Computed values

- Si, Ag_Si defect, charge -2, spin 1/2, about C1 symmetry, nucleus: Si with 4 Si at 2.35 to 2.36 Å, 3.84 Å from the atom with the most spin: r2SCAN on HSE06 geometries integrated spin magnetization in the atom's Voronoi volume 0.024 electrons